DFT results

The (10-10) surface of Hf2TiCN2 [P-3m1] (11.0 Å film) was studied in PBEsol, where its N(E) within ~0.2 eV of EF equals 0.361 states/eV per atom.